Computed values

At the LAK ΔSCF on r2SCAN geometries level, a Ga atom (neighbours O at 1.81, 1.84, 1.87 and 1.89 Å; nearest metal Ga at 3.09 Å) in amorphous Ga-Zn oxide (Ga:Zn = 2:1) (defect-free, quenched sample 7) (remark: not checked against measurements; a learned potential made the glass) shows a core-level Ga 2p binding-energy shift (relative to its element's mean in the defect-free film) of 0.04 eV.